Calculated properties

Formula, Space group, Theory, Result
Mg₂ZnAs₂, #72, r2SCAN, density of states effective mass for electrons 0.36 m0; effective density of states for electrons at T = 300 K 5.5e+18 cm^-3; energy separation to the next conduction band 0.83 eV; hole effective mass m_p* 0.32 m0; valence-band density-of-states effective mass 1.5 m0; effective density of states in the valence band at 300 K 4.8e+19 cm^-3
Fr₂RbTaTe₄, #121, r²SCAN+rVV10, density of states effective mass for electrons 1.1 m0; effective density of states for electrons at T = 300 K 2.7e+19 cm^-3; energy separation to the next conduction band 0.01 eV; hole effective mass m_p* 1.3 m0; valence-band density-of-states effective mass 2.0 m0; effective density of states in the valence band at 300 K 7e+19 cm^-3
BaYAuTe₃, #11, r²SCAN+rVV10, density of states effective mass for electrons 0.47 m0; effective density of states for electrons at T = 300 K 8.2e+18 cm^-3; energy separation to the next conduction band 0.28 eV; hole effective mass m_p* 0.52 m0; valence-band density-of-states effective mass 0.81 m0; effective density of states in the valence band at 300 K 1.8e+19 cm^-3
NH₄RbSO₄, #62, r2SCAN, density of states effective mass for electrons 0.50 m0; effective density of states for electrons at T = 300 K 8.8e+18 cm^-3; energy separation to the next conduction band 1.34 eV; hole effective mass m_p* 12 m0; valence-band density-of-states effective mass 13 m0; effective density of states in the valence band at 300 K 1.2e+21 cm^-3
Cs₂LiVCl₆, #164, r²SCAN+U+rVV10, density of states effective mass for electrons 23 m0; effective density of states for electrons at T = 300 K 2.8e+21 cm^-3; CB1–CB2 separation within the CBM spin channel 1.18 eV; valence-band density-of-states effective mass 19 m0; effective density of states in the valence band at 300 K 2.1e+21 cm^-3; spacing between the uppermost valence band and the next one of like spin 0.02 eV
YScCS, P63mc, r2SCAN, density of states effective mass for electrons 1.0 m0; effective density of states for electrons at T = 300 K 2.5e+19 cm^-3; energy separation to the next conduction band 0.46 eV; hole effective mass m_p* 0.46 m0; valence-band density-of-states effective mass 0.70 m0; effective density of states in the valence band at 300 K 1.5e+19 cm^-3
Rb₃K₃HgBr₈, #166, r²SCAN+rVV10, density of states effective mass for electrons 0.73 m0; effective density of states for electrons at T = 300 K 1.6e+19 cm^-3; energy separation to the next conduction band 2.48 eV; hole effective mass m_p* 9.7 m0; valence-band density-of-states effective mass 13 m0; effective density of states in the valence band at 300 K 1.1e+21 cm^-3
Cs2US4, I4/mmm, r²SCAN+rVV10, density of states effective mass for electrons 5.9 m0; effective density of states for electrons at T = 300 K 3.6e+20 cm^-3; energy separation to the next conduction band 0.00 eV; hole effective mass m_p* 1.5 m0; valence-band density-of-states effective mass 2.7 m0; effective density of states in the valence band at 300 K 1.1e+20 cm^-3
Tl₃FeCl₅, #97, r²SCAN+U+rVV10, density of states effective mass for electrons 6.7 m0; effective density of states for electrons at T = 300 K 4.3e+20 cm^-3; CB1–CB2 separation within the CBM spin channel 0.11 eV; valence-band density-of-states effective mass 21 m0; effective density of states in the valence band at 300 K 2.3e+21 cm^-3; spacing between the uppermost valence band and the next one of like spin 0.16 eV
Li3AsO4, Pmn21, r2SCAN, density of states effective mass for electrons 0.59 m0; effective density of states for electrons at T = 300 K 1.1e+19 cm^-3; energy separation to the next conduction band 1.71 eV; hole effective mass m_p* 4.7 m0; valence-band density-of-states effective mass 4.3 m0; effective density of states in the valence band at 300 K 2.3e+20 cm^-3
C₁₂H₈BrFO, #9, r²SCAN+rVV10, density of states effective mass for electrons 5.3 m0; effective density of states for electrons at T = 300 K 3.1e+20 cm^-3; energy separation to the next conduction band 0.05 eV; hole effective mass m_p* 5.8 m0; valence-band density-of-states effective mass 7.0 m0; effective density of states in the valence band at 300 K 4.7e+20 cm^-3
Tc(SeO3)2, P21/c, r2SCAN, density of states effective mass for electrons 12 m0; effective density of states for electrons at T = 300 K 1.1e+21 cm^-3; CB1–CB2 separation within the CBM spin channel 0.00 eV; hole effective mass m_p* 3.4 m0; valence-band density-of-states effective mass 3.3 m0; effective density of states in the valence band at 300 K 1.5e+20 cm^-3
FeSO4·4H2O, P21/c, r²SCAN+U+rVV10, density of states effective mass for electrons 13 m0; effective density of states for electrons at T = 300 K 1.1e+21 cm^-3; CB1–CB2 separation within the CBM spin channel 0.00 eV; valence-band density-of-states effective mass 27 m0; effective density of states in the valence band at 300 K 3.5e+21 cm^-3; spacing between the uppermost valence band and the next one of like spin 0.00 eV
Ra2MnPuO6, Fmmm, r²SCAN+U, density of states effective mass for electrons 23 m0; effective density of states for electrons at T = 300 K 2.8e+21 cm^-3; CB1–CB2 separation within the CBM spin channel 0.14 eV; hole effective mass m_p* 2.4 m0; valence-band density-of-states effective mass 3.6 m0; effective density of states in the valence band at 300 K 1.7e+20 cm^-3
SrLaCu₂AmO₆, #107, r2SCAN, density of states effective mass for electrons 4.0 m0; effective density of states for electrons at T = 300 K 2e+20 cm^-3; CB1–CB2 separation within the CBM spin channel 0.02 eV; hole effective mass m_p* 4.9 m0; valence-band density-of-states effective mass 5.3 m0; effective density of states in the valence band at 300 K 3.1e+20 cm^-3
K₂Ag₂PbF₆, #12, r2SCAN, density of states effective mass for electrons 1.6 m0; effective density of states for electrons at T = 300 K 5.1e+19 cm^-3; energy separation to the next conduction band 1.67 eV; hole effective mass m_p* 2.9 m0; valence-band density-of-states effective mass 5.7 m0; effective density of states in the valence band at 300 K 3.4e+20 cm^-3